Computed values

## elementary step *NH → *H + *N on Rh(211)
RPBE//rev-vdW-DF2 results
remark: not checked against measurements
reaction energy E_rxn, non-interacting separate adsorbates: -0.10 eV

## Hf-doped layered hexagonal Al₀.₆₇Sc₀.₃₃N with charge-compensating cation vacancies (Hf on 18.8%, vacancies on 6.25% of cation sites), layers held flat, zero external stress, random alloy modelled by one Al₂₀Sc₁₆Hf₉N₄₈ SQS
r2SCAN results
remark: not checked against measurements
a-axis lattice constant: 3.534 angstrom
cell length c: 4.403 angstrom

## bare Ru(0001), reaction Ru(EtCp)2 → C14H17Ru* + H* (by C-H scission; Ru(EtCp)2 = bis(ethylcyclopentadienyl)ruthenium) at a full inhibitor layer of benzaldehyde (bound by benzaldehyde → C7H5O* + ½ H2; 2.5 per nm²), less one molecule per cell,, 1.57 nm² cell
r2SCAN+rVV10 results
QTAIM charge of the reacting C atom at the transition state: -0.29 e
QTAIM charge of the reacting H atom at the transition state: 0.01 e

## sinoite (N₂OSi₂), vacancy-vacancy pair (VN–VSi), charge +1, spin 1, about C1 symmetry, nucleus: O with 2 Si at 1.61 to 1.65 Å, 6.53 Å from the atom with the most spin
DD-PBE0 on HSE06 geometries results
¹⁷O Fermi contact term: -7.63 MHz
¹⁷O anisotropic HFCC A_aniso (A∥ = A_iso + 2A_aniso): -1.48 MHz
¹⁷O nuclear quadrupole coupling e²Qq/h: -5.80 MHz
spin density integrated over the atom's Voronoi cell: 0.016 electrons

## RhCl(PF₃)₂ on Si-terminated RhSi(011) in the MnP structure, indexed with b < a < c
optB88-vdW//rev-vdW-DF2 results
remark: the same calculation in rev-vdW-DF2 missed its lab check
binding energy to the surface (negative if bound): -3.88 eV
energy of formation from Rh(s), HCl(g), HF(g), PH₃(g) and H₂(g): -6.90 eV

## reaction Si2H6* → 2 SiH3* on Si-terminated C54-TiSi2(111) precovered with 3.7 N(CH3)2 per nm², 1.36 nm² of surface per periodic cell
harmonic transition-state theory on optB88-vdW//rev-vdW-DF2 results
remark: the same calculation in rev-vdW-DF2 missed its lab check on clean surfaces' barriers; an adsorbed state may be short-lived; it may split as it lands; the layer rearranges into a higher form than its reference, and a lower one may exist
base-10 logarithm of the forward reaction rate constant in s⁻¹ at 200 °C: 1.5
base-10 logarithm of the forward reaction rate constant in s⁻¹ at 300 °C: 3.1
base-10 logarithm of the forward reaction rate constant in s⁻¹ at 400 °C: 4.2

## gaseous ScCl2(OMe), name: dichloro(methoxo)scandium
ωB97M-V without VV10//ωB97X-D3(BJ) results
magnitude of the dipole moment: 3.39 D

## PSG with a 1:8 P:Si atomic ratio (modeled as Si₃₂P₄O₇₄), reaction P=O + H2O → P(OH)-OH of one molecule with one P=O bond, for a typical P=O bond of 1.45 Å, d(P–O) = 1.45, 1.55, 1.55, 1.59 Å at the attacked P, doubly bonded O coordinated to 1 P
rev-vdW-DF2 on r2SCAN+rVV10 geometries results
remark: not checked against measurements; the glass is a bond-switching model
reactant complex energy with respect to the isolated molecule and the empty glass: -0.47 eV